Calculated properties

selenium tetrafluoride (P2$_1$) was studied in rev-vdW-DF2, where its calculated min. direct gap equals 4.387 eV.
Within HSE12s, Ag$_2$Ga$_2$TeSe$_3$ (C2) is found to have a calculated min. direct gap of 1.452 eV.
Within mBEEF, AcZn$_2$VN$_4$ (I$\bar{4}$2m) (-2% uniaxial deformation along [001]) is found to have a calculated min. direct gap of 1.670 eV.
Cd$_2$Zn$_3$S$_2$Se$_3$ (R3m) was studied in hybrid DFT (HSE06), where its calculated min. direct gap equals 1.771 eV.
SnPb$_3$O$_4$ (I4mm) was studied in mBJ, where its calculated min. direct gap equals 2.432 eV.
Ga$_2$SSe$_2$ (Imm2) was studied in DD-RSH-CAM, where its calculated min. direct gap equals 2.782 eV.
Within HSEsol, boron subphosphide (R$\bar{3}$m) (pressurized to 15 GPa) is found to have a calculated min. direct gap of 3.419 eV.
Within GW (G0W0 from HSE06), Cd$_2$InAl$_3$O$_8$ (R$\bar{3}$m) is found to have a calculated min. direct gap of 4.369 eV.
Within TASK, B$_6$P$_2$AsSb$_3$ (P3m1) is found to have a calculated min. direct gap of 0.942 eV.
Within CAM-B3LYP, GaAl$_2$B$_2$N$_5$ (R3m) is found to have a calculated min. direct gap of 8.263 eV.
HfTiGe2O8 (I-4) was studied in DFT (r2SCAN), where its calculated min. direct gap equals 3.060 eV.
BaCaLi2P2 (P-3m1) was studied in DFT (PBEsol), where its calculated min. direct gap equals 0.904 eV.
Mg$_2$AuGaSe$_4$ (I$\bar{4}$2m) was studied in hybrid DFT (HSE06), where its calculated min. direct gap equals 1.843 eV.
cinnabar-type mercury oxide (+2.4% uniaxial deformation along [0001]) was studied in HSE06+D3 (remark: doubtful: two programs disagree under rVV10), where its calculated min. direct gap equals 2.847 eV.
Sr$_2$LuSbO$_6$ (C2/m) was studied in DFT (PBEsol), where its calculated min. direct gap equals 3.809 eV.
Within hybrid DFT (HSE06), In$_6$GaP$_2$As$_5$ (R3m) is found to have a calculated min. direct gap of 0.389 eV.
Within TASK, ordered In$_{0.25}$Al$_{0.75}$N (R3m) is found to have a calculated min. direct gap of 2.283 eV.
Within rev-vdW-DF2, KInS$_2$ (I$\bar{4}$m2) is found to have a calculated min. direct gap of 1.606 eV.
Within LAK, AlBN$_2$ (P$\bar{4}$m2) is found to have a calculated min. direct gap of 4.121 eV.
TlAlMo2O8 (P-3m1) was studied in hybrid DFT (HSE06), where its calculated min. direct gap equals 5.581 eV.
Mg$_3$InAlS$_6$ (R3m) was studied in r2SCAN+D3(BJ), where its calculated min. direct gap equals 0.947 eV.
carbon dioxide (R$\bar{3}$m) was studied in QSGW, where its calculated min. direct gap equals 12.93 eV.
Within hybrid DFT (HSE06), CsK$_2$BiO$_4$ (I$\bar{4}$2m) (pressurized to 5 GPa) is found to have a calculated min. direct gap of 3.513 eV.
ordered Ge$_{0.125}$Si$_{0.875}$C (R3m) was studied in LC-ωPBE+SOC, where its calculated min. direct gap equals 9.005 eV.
Within r2SCANh, HfSn$_2$S$_5$Se (Cm) is found to have a calculated min. direct gap of 1.747 eV.
Within optB88-vdW, rubidium hexafluorotantalate (Fm$\bar{3}$m) is found to have a calculated min. direct gap of 6.646 eV.
Within hybrid DFT (HSE06), In$_2$ZrCl$_6$ (P$\bar{3}$m1) is found to have a calculated min. direct gap of 3.824 eV.
SrPbMgO$_2$ICl (Cm) (using the SrPbCdO$_2$ICl cell parameters) was studied in DFT (PBEsol), where its calculated min. direct gap equals 3.010 eV.
Zn$_2$Mg$_2$SeTe$_3$ (R3m) (+2% uniaxial deformation along [11$\bar{2}$0]) was studied in WC, where its calculated min. direct gap equals 1.285 eV.
Ca$_2$ZnO$_3$ (Immm) was studied in DD-r2SCANH, where its calculated min. direct gap equals 5.560 eV.
Within DFT (r2SCAN), ordered Rb$_{0.5}$K$_{2.5}$P (P3m1) ((0001) in-plane biaxial strain of +1.5%) is found to have a calculated min. direct gap of 0.610 eV.
Within hybrid DFT (HSE06), Ba3HfZrTiO9 (P3m1) is found to have a calculated min. direct gap of 4.364 eV.